Formula	Symmetry	Functional	Density of states within about 0.4 eV of the Fermi energy [states/eV per atom]
Ti3MoRh2	P-3m1	r²SCAN	0.505